DFT results

Within r²SCAN shifted to the HSE06 gap, KZn2HP2O8 (P-1) is found to have a long-wavelength index of refraction of 1.53, an electronic contribution to the dielectric constant of 2.34, a 589 nm refractive index of 1.54, a zero-frequency electronic birefringence Δn(0) of 0.022, a 589 nm birefringence of 0.022 and an Abbe number Vd of 74.
Within r²SCAN shifted to the HSE06 gap, Ge3SiO8 (P3221) is found to have a direct-transition absorption onset at α = 1 × 10⁴ cm⁻¹ of 6.22 eV, a computed excess of the optical onset over the energy gap of 0.37 eV, a direct-transition absorption onset at α = 10 × 10⁴ cm⁻¹ of 6.75 eV, a linear absorption coefficient (direct transitions, 589 nm) of 0.00 per μm and a theoretical maximum power conversion efficiency of a 0.5 μm thick solar cell from direct absorption of 0.0 %.
V2TeSe3 (Pm) was studied in r²SCAN+rVV10, where its m(Te) equals -0.14 μB.
Zn9Ir3Sr2 (C2/c) was studied in r2SCAN meta-GGA, where its Sr-site Vzz equals -4.06 ×10²¹ V/m², its Sr quadrupolar asymmetry parameter ηQ equals 0.65, its magnitude of the Sr quadrupole coupling constant equals 29.9 MHz and its max. NQR freq. (Sr) equals 4.81 MHz.
PtFeSc2C (P4/mmm) was studied in r2SCAN meta-GGA, where its C11 equals 265 GPa, its C12 equals 69.3 GPa, its C13 equals 62.0 GPa, its C33 equals 345 GPa, its C44 equals 51.1 GPa and its C66 equals 57.0 GPa.
Within r2SCAN meta-GGA, Na3Th2PuN6 (C2/m) is found to have an average Bader charge of Na of 0.84 e, an average Bader charge of Th of 2.37 e, an average Bader charge of Pu of 2.20 e and an average Bader charge of N of -1.58 e.
V4MgO9 (P4/n) was studied in r²SCAN+U, where its n(V 3d) per atom summed over filled states equals 3.0, its occupied V 3d band centre relative to the VBM equals -3.35 eV, its n(O 2p) per atom summed over filled states equals 4.9 and its occupied O 2p band centre relative to the VBM equals -3.94 eV.
In2Pd3Sc (P-3m1) was studied in r2SCAN meta-GGA, where its worst-axis resistivity scaling figure of merit ρ0 × λ equals 16.0 ×10⁻¹⁶ Ω m².
Within r2SCAN meta-GGA, Al4Np (Imma) is found to have a Np-6d N(EF) per eV per Np atom of 0.28, a Np-5f N(EF) per eV per Np atom of 0.39 and an Al-3p N(EF) per eV per Al atom of 0.14.
Ba2LaIrO6 (P42/m) was studied in r2SCAN meta-GGA, where its maximum spin moment within an atomic sphere equals 0.85 μB and its altermagnetic stabilisation energy, min E_other − min EAM equals -45 meV per magnetic atom.
Y2O2S (P63/mmc) was studied in r2SCAN meta-GGA, where its formation energy from the elements equals -3.50 eV per atom.
Within r2SCAN meta-GGA, Ga2PtIrCo2Mn2 (P-4m2) is found to have a Mn-3d N(EF) per eV per Mn atom of 0.35, a Co-3d N(EF) per eV per Co atom of 0.39, an Ir-5d N(EF) per eV per Ir atom of 0.39, a Pt-5d N(EF) per eV per Pt atom of 0.13, a Ga-4s N(EF) per eV per Ga atom of 0.020 and a Ga-4p N(EF) per eV per Ga atom of 0.15.
Ta3C (Pmmn) was studied in r2SCAN meta-GGA, where its D(EF) with spin-orbit interaction equals 0.36 per eV per atom and its cohesive energy with SOC equals 7.97 eV per atom.
Within r2SCAN meta-GGA, Nb6ZnS8 (P-3) is found to have a plasma energy of 2.46 eV, an RMS Fermi velocity of 3.55 ×10⁵ m/s, a ρ·λ of 30.8 ×10⁻¹⁶ Ω m², a minimum plasma frequency of 1.44 eV, a maximum Drude plasma frequency of 3.75 eV and a best-axis ρλ of 13.6 ×10⁻¹⁶ Ω m².
Within r2SCAN meta-GGA, Ga9InY2 (P4/mmm) is found to have an unscreened Drude plasma frequency ħω_p of 5.91 eV, a lowest principal unscreened plasma frequency of 5.28 eV, an energy of the lowest-lying plasmon of 13.72 eV, a plasmonic figure of merit −ε′/ε″ at 633 nm of 1.1, a solar absorptance at zero transmittance of 19 % and a light transmittance τv of a 10 nm layer of 11 %.
Within r²SCAN+rVV10, PuLa2Rb3Se6 (C2/m) is found to have an E above hull of 1 meV per atom, an atomization energy per atom of 4.57 eV per atom, a density of 5.25 g/cm³ and a formation energy E_f calculated with spin–orbit coupling (SOC) of -1.991 eV per atom.
Sc3B5O12 (Pmna) was studied in r2SCAN meta-GGA, where its bulk modulus equals 214 GPa.
Ru5Nb2Ge (Pbam) was studied in r2SCAN meta-GGA, where its Nb-4d N(EF) per eV per Nb atom equals 0.28, its Ru-4d N(EF) per eV per Ru atom equals 0.79, its Ge-4s N(EF) per eV per Ge atom equals 0.036 and its Ge-4p N(EF) per eV per Ge atom equals 0.16.
C9H7NS (P212121) was studied in r²SCAN+rVV10, where its n(C 2p) per atom summed over filled states equals 2.8, its occupied C 2p band centre relative to the VBM equals -4.79 eV, its n(H 1s) per atom summed over filled states equals 0.7, its occupied H 1s band centre relative to the VBM equals -6.04 eV, its n(N 2p) per atom summed over filled states equals 3.6 and its occupied N 2p band centre relative to the VBM equals -3.46 eV.
Within r²SCAN+rVV10, the 121Sb Mössbauer effect in AgSb4Se7 (P-3m1) is found to have an average isomer shift relative to InSb of -6.58 mm/s.
Cu2SrCs2H6 (R-3m) was studied in r2SCAN meta-GGA, where its E above hull equals 98 meV per atom, its atomization energy per atom equals 2.50 eV per atom and its density equals 3.82 g/cm³.
NbRu2Ge (I4/mmm) was studied in r2SCAN meta-GGA, where its elastic shear modulus equals 82.9 GPa, its Young's modulus E equals 224 GPa, its Poisson's ratio ν equals 0.35, its density equals 10.4 g/cm³, its incompressibility K equals 250 GPa and its universal elastic anisotropy index equals 0.82.
Within r2SCAN meta-GGA, SrBaNH (R3m) is found to have an effective mass of electrons of 1.30 mₑ.
Within r2SCAN meta-GGA, RbNaAlF6 (P312) is found to have a shortest Al–F bond length of 1.80 Å, a shortest Na–F bond length of 2.28 Å and a shortest Rb–F bond length of 2.81 Å.
Within r2SCAN meta-GGA, BiTl3Cs2 (C2/c) is found to have an average Bader volume per Cs atom of 45.0 Å3, an average Bader volume per Tl atom of 43.0 Å3 and an average Bader volume per Bi atom of 50.2 Å3.
Within r²SCAN+rVV10, ULiI4Cl2 (C2) is found to have a computed smallest direct gap of 1.13 eV and a computed Eg (with SOC) of 1.01 eV.
Within r2SCAN meta-GGA, Fe2Y2C3 (C2/m) is found to have a logarithmic volume derivative of the magnetic moment of 12.9 and an incompressibility K of 125 GPa.
Within r2SCAN meta-GGA, Sc2N (I41/amd) is found to have a shortest Sc–N bond length of 2.23 Å.
Ga3YSrO7 (Cmm2) was studied in r2SCAN meta-GGA, where its me*[010] equals 0.39 mₑ, its electron effective mass along the c axis equals 0.41 mₑ and its me*[100] equals 0.41 mₑ.
Within r²SCAN+rVV10, CeCaRb2S4 (P2/m) is found to have an average Bader charge of Rb of 0.80 e, an average Bader charge of Ca of 1.52 e, an average Bader charge of Ce of 1.98 e and an average Bader charge of S of -1.27 e.
Within r²SCAN+rVV10, Ge2SbS3 (P21/m) is found to have a bulk modulus of 27 GPa.
Ti3PtTe6 (R-3) was studied in r2SCAN meta-GGA, where its DOS at EF equals 0.49 per eV per atom.